| Crystal | System | Functional | Remark | Hf 4f7/2 binding energy shift relative to the substrate peak [eV] |
|---|---|---|---|---|
| amorphous HfO2 with 6.7 OH groups/nm² | surface Hf atom (bonded to 6 O, and to Br of the adsorbate; 3.1 Å below the adsorbate-free surface's top heavy atom) beside reacted SiBr4 (split into Br3Si (on O) and Br (on Hf)), at a coverage of 0.84/nm² | HSE06 ΔSCF on r2SCAN+rVV10 geometries | its lab check passed, but had no case like this; one small patch, and a learned potential made the glass; other products may be lower; less sure for a transition metal in a compound | 0.58 |